With r2SCAN, we obtain for Y3ScSe4 (space group Cmmm) a ħω_p of 5.77 eV, an rms Fermi velocity ⟨v_F²⟩^(1/2) of 7.41 ×10⁵ m/s, a product of electrical resistivity ρ and carrier mean free path λ of 11.5 ×10⁻¹⁶ Ω m², a min. plasma freq. of 5.75 eV, a maximum Drude plasma frequency of 5.80 eV and a resistivity–mean free path product along the best axis of 11.4 ×10⁻¹⁶ Ω m². With r2SCAN, we obtain for hexagonal molybdenum phosphide a ħω_p of 5.51 eV, an rms Fermi velocity ⟨v_F²⟩^(1/2) of 6.73 ×10⁵ m/s, a product of electrical resistivity ρ and carrier mean free path λ of 11.4 ×10⁻¹⁶ Ω m², a min. plasma freq. of 5.21 eV, a maximum Drude plasma frequency of 6.06 eV and a resistivity–mean free path product along the best axis of 9.17 ×10⁻¹⁶ Ω m². With r²SCAN+rVV10, we obtain for rhombohedral NaScIn2I6 (space group R3) a V/N of 39 Å3/atom. Calculations on cubic Sr4As (space group Pm-3m) with r²SCAN+rVV10 yield a V/N of 47 Å3/atom.